{"formula": "monoclinic hafnia", "case": "palladium on the hafnium site (Pd_Hf), M_tot = 0 μ_B at q = -2, M_tot = 1 μ_B at q = -3", "xc": "r²SCAN + one-dimensional multiphonon theory with HSE06 coupling", "remark": "other routes probably dominate; such values missed their lab check badly, and real capture can be far faster", "direct multiphonon capture cross-section at 300 K (electron capture at charge -2) [cm²]": 7.6e-22}